* V₆CrOs₃Ru₂ [Immm]: PBEsol volume 13.0 A^3/atom
* CoNiAl₃ [Imm2]: PBEsol volume 12.9 A^3/atom
* Ag₅Cu₄ [Fmm2]: EAM (force field) volume 14.8 A^3/atom
* Pt₆Cu₃NiAl₆ [I4mm]: PBEsol volume 14.0 A^3/atom
* Ru4Si3Ge [R3]: PBEsol volume 13.2 A^3/atom
* NdAlGe₂ [P-3m1]: HSE12 (remark: doubtful: it relaxed to a cell whose proportions differ from the given one's by over 8%) volume 23.2 A^3/atom
* Fe₃Ga₂ [R-3m]: PBEsol volume 12.0 A^3/atom
* AgRh₅Co₆Al₄ [Cm]: PBEsol volume 12.6 A^3/atom